Crystal; Symmetry; Theory; Result
monoclinic ordered Sn1.5SiGe0.5N4; #8; SevenNet-l3i5+D3(BJ) (machine-learned potential); "ω_max(Γ) of the simulation cell 816.0 1/cm; mixing energy relative to Sn3Ge3N8 and Sn3Si3N8 in the Imm2 structure 15.89 meV atom⁻¹"
NaLiTeF6; P312; SevenNet-l3i5 (machine-learned potential); ω_max(Γ) of the simulation cell 479.3 1/cm